Calculated properties

ωB97M-V//ωB97X-D3(BJ) predicts that gaseous SnMe(NH2)2 (name: diamido(methyl)tin) has a Sn 5p share of the extra electron's orbital in the relaxed anion of 47 %, a Sn 5s share of the extra electron's orbital in the relaxed anion of 25 %, a C 2p share of the extra electron's orbital in the relaxed anion of 9 %, a N 2p share of the extra electron's orbital in the relaxed anion of 8 %, a H 1s share of the extra electron's orbital in the relaxed anion of 6 % and a root-mean-square radius of the extra electron's orbital in the relaxed anion of 2.0 Å. ωB97M-V//ωB97X-D3(BJ) predicts that gaseous SnMe3(SiMe3) (name: trimethyl(trimethylsilyl)tin) (remark: the ion is at best metastable) has a Sn 5p share of the extra electron's orbital in the relaxed anion of 31 %, a C 2p share of the extra electron's orbital in the relaxed anion of 16 %, a Si 3p share of the extra electron's orbital in the relaxed anion of 13 %, a Sn 5s share of the extra electron's orbital in the relaxed anion of 12 %, a Si 3s share of the extra electron's orbital in the relaxed anion of 8 % and a C 2s share of the extra electron's orbital in the relaxed anion of 6 %. ωB97M-V//ωB97X-D3(BJ) predicts that gaseous SnH3 (name: tin trihydride) has a Sn 5p share of the extra electron's orbital in the relaxed anion of 67 %, a Sn 5s share of the extra electron's orbital in the relaxed anion of 20 %, a H 1s share of the extra electron's orbital in the relaxed anion of 13 % and a root-mean-square radius of the extra electron's orbital in the relaxed anion of 1.9 Å. ωB97M-V//ωB97X-D3(BJ) gives gaseous SnMe(OMe)2 (name: dimethoxo(methyl)tin) a Sn 5p share of the extra electron's orbital in the relaxed anion of 39 %, a Sn 5s share of the extra electron's orbital in the relaxed anion of 24 %, a C 2p share of the extra electron's orbital in the relaxed anion of 17 %, a O 2p share of the extra electron's orbital in the relaxed anion of 12 % and a root-mean-square radius of the extra electron's orbital in the relaxed anion of 2.0 Å. ωB97M-V//ωB97X-D3(BJ) gives gaseous SnH3I (name: trihydridoiodotin) a Sn 5p share of the extra electron's orbital in the relaxed anion of 39 %, a I 5p share of the extra electron's orbital in the relaxed anion of 28 %, a Sn 5s share of the extra electron's orbital in the relaxed anion of 17 %, a H 1s share of the extra electron's orbital in the relaxed anion of 12 % and a root-mean-square radius of the extra electron's orbital in the relaxed anion of 2.4 Å. ωB97M-V//ωB97X-D3(BJ) gives gaseous SnH3(OMe) (name: trihydrido(methoxo)tin) (remark: the ion is at best metastable) a Sn 5p share of the extra electron's orbital in the relaxed anion of 47 %, a Sn 5s share of the extra electron's orbital in the relaxed anion of 16 %, a H 1s share of the extra electron's orbital in the relaxed anion of 16 %, a O 2p share of the extra electron's orbital in the relaxed anion of 14 % and a root-mean-square radius of the extra electron's orbital in the relaxed anion of 2.1 Å. ωB97M-V//ωB97X-D3(BJ) predicts that gaseous Sn(hmds)2 (name: bis(bis(trimethylsilyl)amido)tin) has a Sn 5p share of the extra electron's orbital in the relaxed anion of 89 %, a N 2p share of the extra electron's orbital in the relaxed anion of 4 % and a root-mean-square radius of the extra electron's orbital in the relaxed anion of 2.1 Å.